Calculated properties

PBEsol gives Sr2ZrTiO6 [No. 123] a formation energy from the elements of -3.31 eV atom⁻¹. PET-OMAD-S+D3(BJ) (machine-learned potential) gives Tl2Ga2Se3Te [No. 156] a formation energy from the elements of -0.22 eV atom⁻¹. PBE+U gives CuHgMnF6 [No. 163] a formation energy from the elements of -2.13 eV atom⁻¹. MACE-MPA-0 (machine-learned potential) predicts that Ti2MnCN2 [No. 156] has a formation energy from the elements of -1.06 eV atom⁻¹. AM05 gives CoPtAgAl [No. 216] a formation energy from the elements of -0.19 eV atom⁻¹. r²SCAN predicts that BaSrO2 [No. 123] has a formation energy from the elements of -2.81 eV atom⁻¹. LDA predicts that CuZnS2 [No. 187] (remark: doubtful: it includes the strain energy of another functional's geometry) has a formation energy from the elements of -0.35 eV atom⁻¹. PBE predicts that Ga3Al3As5P [No. 156] has a formation energy from the elements of -0.43 eV atom⁻¹. PBE+D3 predicts that Mg2PbSbBr3 [No. 123] (remark: doubtful: it includes the strain energy of another functional's geometry) has a formation energy from the elements of -0.93 eV atom⁻¹. PBE gives Al8P2N3Sb3 [P3m1] a formation energy from the elements of -0.28 eV atom⁻¹. PBE predicts that W3Co8Al [No. 160] has a formation energy from the elements of -0.02 eV atom⁻¹. PBEsol predicts that GeSiO4 [No. 5] (remark: doubtful) has a formation energy from the elements of -2.27 eV atom⁻¹.